{"formula": "monoclinic Sc₂In₂YN₅", "sg": "C2/m, monoclinic", "xc": "GAM", "remark": "doubtful: it includes the strain energy of another functional's geometry", "E_f [eV/atom]": -0.42}